First-principles data

DFT (r2SCAN) run on HgZn₆S₅Se₂ (R3m, no. 160), neutral Se-on-S antisite defect (Se_S) (site 2 of 5), 42-atom cell finished: mean outward relaxation of the nearest neighbours around the defect = 0.085 Å, largest displacement magnitude among host-lattice atoms = 0.086 Å
DFT (r2SCAN) run on ordered In₀.₂₅Ga₀.₇₅P₀.₂₅As₀.₇₅ (Pmm2, no. 25), neutral missing Ga atom (V_Ga) (next to 4 As), 32-atom cell finished: mean outward relaxation of the nearest neighbours around the defect = -0.223 Å, largest displacement magnitude among host-lattice atoms = 0.380 Å
DFT (r2SCAN) run on Ti6Cr2C3N5 (P1), neutral Ti vacancy (site 1 of 6), 32-atom cell finished: mean outward relaxation of the nearest neighbours around the defect = 0.080 Å, largest displacement magnitude among host-lattice atoms = 0.123 Å
DFT (r2SCAN) run on Rh₃CuAl₄ (Pmmm, no. 47), neutral Al-on-Rh antisite defect (Al_Rh) (site 1 of 2), 32-atom cell finished: mean outward relaxation of the nearest neighbours around the defect = 0.105 Å, largest displacement magnitude among host-lattice atoms = 0.146 Å
r2SCAN+D3(BJ) run on TaW₃S₅Se₃ (P1, no. 1), neutral missing Se atom (V_Se) (site 1 of 3), 24-atom cell finished: mean outward relaxation of the nearest neighbours around the defect = -0.059 Å, largest displacement magnitude among host-lattice atoms = 0.085 Å
hybrid DFT (HSE06) run on ordered MgS₀.₂₅Te₀.₇₅ (Pmm2, no. 25), neutral Te-on-S antisite defect (Te_S), 32-atom cell finished: mean outward relaxation of the nearest neighbours around the defect = 0.263 Å, largest displacement magnitude among host-lattice atoms = 0.274 Å
DFT (r2SCAN) run on Sc₄Cu₂ZnAl (R-3m, no. 166), neutral Zn-on-Cu antisite defect (Zn_Cu), 32-atom cell finished: mean outward relaxation of the nearest neighbours around the defect = 0.008 Å, largest displacement magnitude among host-lattice atoms = 0.150 Å
DFT (r2SCAN) run on ordered Cd₀.₆Hg₀.₂Zn₀.₂S (P1, no. 1), neutral missing Cd atom (V_Cd) (site 3 of 3), 30-atom cell finished: mean outward relaxation of the nearest neighbours around the defect = -0.115 Å, largest displacement magnitude among host-lattice atoms = 0.191 Å
DFT (r2SCAN) run on K₂LiSb (Cmcm, no. 63), neutral missing Li atom (V_Li), 32-atom cell finished: mean outward relaxation of the nearest neighbours around the defect = 0.191 Å, largest displacement magnitude among host-lattice atoms = 0.196 Å
DFT (r2SCAN) run on PbGeP₂O₈ (C2/c, no. 15), neutral Pb-on-P antisite defect (Pb_P), 48-atom cell finished: mean outward relaxation of the nearest neighbours around the defect = 0.419 Å, largest displacement magnitude among host-lattice atoms = 0.864 Å
rVV10 run on iron tetrachloride (Cmmm, no. 65), neutral missing Cl atom (V_Cl) (1-fold site), 40-atom cell finished: mean outward relaxation of the nearest neighbours around the defect = 0.403 Å, largest displacement magnitude among host-lattice atoms = 0.403 Å
DFT (r2SCAN) run on K2Ag2TiSe4 (C222), neutral Ti-on-Ag antisite (site 2 of 2), 36-atom cell finished: mean outward relaxation of the nearest neighbours around the defect = -0.164 Å, largest displacement magnitude among host-lattice atoms = 0.237 Å
DFT (r2SCAN) run on Sr₂PtAl (R3m, no. 160), neutral missing Al atom (V_Al), 28-atom cell finished: mean outward relaxation of the nearest neighbours around the defect = 0.245 Å, largest displacement magnitude among host-lattice atoms = 0.246 Å
DFT (r2SCAN) run on ordered CdS₀.₁₂₅Te₀.₈₇₅ (Amm2, no. 38), neutral missing Cd atom (V_Cd) (site 1 of 4), 32-atom cell finished: mean outward relaxation of the nearest neighbours around the defect = -0.147 Å, largest displacement magnitude among host-lattice atoms = 0.278 Å
DFT (r2SCAN) run on YSc₃Al₃N₇ (Cm, no. 8), neutral missing Al atom (V_Al) (site 3 of 3), 42-atom cell finished: mean outward relaxation of the nearest neighbours around the defect = 0.200 Å, largest displacement magnitude among host-lattice atoms = 0.431 Å
DFT (r2SCAN) run on ScNiNO (Pmmm, no. 47), neutral missing O atom (V_O), 32-atom cell finished: mean outward relaxation of the nearest neighbours around the defect = -0.023 Å, largest displacement magnitude among host-lattice atoms = 0.077 Å